Calculated properties

## NpSn3 (Pm-3m)
DFT-LDA results
density of states N(E) averaged over approximately EF ± 0.4 eV: 1.706 states/eV per atom
largest local spin magnetic moment μ_spin: 3.627 μ_B
measured: ordered moment = 0.29 μB (AuCu3 type, for Np, from Mössbauer effect, not neutrons)

## Bi₄S₃ (R-3m), on the lattice of Sb4S3
rev-vdW-DF2 results
density of states N(E) averaged over approximately EF ± 0.4 eV: 0.206 states/eV per atom

## Ca2Ag2ZnNi7 (Pm)
r²SCAN results
density of states N(E) averaged over approximately EF ± 0.4 eV: 0.962 states/eV per atom

## ZrSnSi₄CGe₅ (R3)
mTASK results
density of states N(E) averaged over approximately EF ± 0.4 eV: 0.380 states/eV per atom

## MgGa₂Se₄ (R3m)
GGA-PBEsol results
density of states N(E) averaged over approximately EF ± 0.4 eV: 0.323 states/eV per atom

## Co₂Ag₂CuRu (C2/m)
GGA-PBEsol results
density of states N(E) averaged over approximately EF ± 0.4 eV: 0.944 states/eV per atom
DOS spin polarization near EF: -39.67 %
largest local spin magnetic moment μ_spin: 1.852 μ_B

## TaGeNi₁₂Ga₂ (I4/mmm), -4.5% biaxial strain in the (001) plane
MS1 results
density of states N(E) averaged over approximately EF ± 0.4 eV: 0.674 states/eV per atom

## Al₅Te₆ (C2/m), on the lattice of In5Te6
optB88-vdW results
density of states N(E) averaged over approximately EF ± 0.4 eV: 0.315 states/eV per atom

## HfIr6Sn (Cmmm), P4/mmm order
r²SCAN results
density of states N(E) averaged over approximately EF ± 0.4 eV: 0.726 states/eV per atom

## V₂Se₃ (P-31c)
vdW-DF results
density of states N(E) averaged over approximately EF ± 0.4 eV: 0.787 states/eV per atom
DOS spin polarization near EF: 94.31 %
largest local spin magnetic moment μ_spin: 2.054 μ_B

## Co8InSiAl6 (Fmmm), spins ferromagnetic
GGA-PBEsol results
density of states N(E) averaged over approximately EF ± 0.4 eV: 0.576 states/eV per atom
DOS spin polarization near EF: 11.13 %
largest local spin magnetic moment μ_spin: 0.236 μ_B

## Pd₂As (Cmc2₁)
GGA-PBEsol results
density of states N(E) averaged over approximately EF ± 0.4 eV: 0.356 states/eV per atom

## Zr₄Ir₄Si₃Ge (Pm), -4.5% uniaxial strain along [100]
GGA-PBEsol results
density of states N(E) averaged over approximately EF ± 0.4 eV: 0.547 states/eV per atom
energy difference ΔE with respect to the unstrained lattice: 27.43 meV/atom
longitudinal stress in uniaxial tension (+) or compression (−): -12.24 GPa

## AgPtB (P-3m1)
GGA-PBEsol results
remark: doubtful: the cells may differ in a second way, such as a distortion that only some of them made, so their differences needn't come from the stated change
density of states N(E) averaged over approximately EF ± 0.4 eV: 0.388 states/eV per atom

## Ta₂Ni₃PdAu₂ (Ibam), Ibam order with 50% unlike pairs
DFT-LDA results
density of states N(E) averaged over approximately EF ± 0.4 eV: 0.743 states/eV per atom

## Pd₉Ni₂Au (P4/mmm)
r²SCAN-L results
density of states N(E) averaged over approximately EF ± 0.4 eV: 1.366 states/eV per atom
DOS spin polarization near EF: -40.35 %
largest local spin magnetic moment μ_spin: 0.954 μ_B